Crystal  Symmetry  Functional  Result
Hf2Rh3In2  #166  DFT-r2SCAN  states at Fermi level with spin-orbit coupling 0.27 per eV per atom
HfFe4Al  #216  DFT-r2SCAN  states at Fermi level with spin-orbit coupling 0.70 per eV per atom; cohesive energy with spin-orbit coupling 4.87 eV/atom
HfPtAu  #129  DFT-r2SCAN  states at Fermi level with spin-orbit coupling 0.28 per eV per atom
BaAu9Bi2  #166  DFT-r2SCAN  states at Fermi level with spin-orbit coupling 0.38 per eV per atom
Pd4Au2Sn  #1  DFT-r2SCAN  states at Fermi level with spin-orbit coupling 0.33 per eV per atom
Sr2Ni3PdSb4  P-4m2  DFT-r2SCAN  states at Fermi level with spin-orbit coupling 0.56 per eV per atom
WNi4Pt3  #12  DFT-r2SCAN  states at Fermi level with spin-orbit coupling 0.82 per eV per atom; cohesive energy with spin-orbit coupling 5.30 eV/atom
Sr2PdAu3Sb4  #115  r²SCAN+rVV10  states at Fermi level with spin-orbit coupling 0.30 per eV per atom
Au3In2Sn2  #12  DFT-r2SCAN  states at Fermi level with spin-orbit coupling 0.36 per eV per atom
W3Mo13  #38  DFT-r2SCAN  states at Fermi level with spin-orbit coupling 0.50 per eV per atom
Hf2NiN  #63  DFT-r2SCAN  states at Fermi level with spin-orbit coupling 0.53 per eV per atom; cohesive energy with spin-orbit coupling 6.48 eV/atom
FrMn5Se8  #12  DFT-r2SCAN  states at Fermi level with spin-orbit coupling 0.50 per eV per atom
La3CBi  #65  r²SCAN+rVV10  states at Fermi level with spin-orbit coupling 0.67 per eV per atom
C15 HfW2  #227  DFT-r2SCAN  states at Fermi level with spin-orbit coupling 0.38 per eV per atom; cohesive energy with spin-orbit coupling 7.23 eV/atom
BaNi3Sn2  #194  DFT-r2SCAN  states at Fermi level with spin-orbit coupling 0.62 per eV per atom
HfTiNb3  #63  DFT-r2SCAN  states at Fermi level with spin-orbit coupling 1.51 per eV per atom; cohesive energy with spin-orbit coupling 5.85 eV/atom